First-principles data

Calculations on La2SbSe (Fd-3m) with HSE06 hybrid DFT yield a density of states within about 0.4 eV of the Fermi level of 0.334 states/eV per atom.
Calculations on Heusler Co2MnGa (Fm-3m) (+1.2% biaxial strain in the (001) plane) with r2SCAN meta-GGA yield a net magnetic moment of 1.1 μB/atom. Experiment gives unstrained Co2MnGa (cubic Heusler, Fm-3m) a saturation moment per atom of 1.01 μB.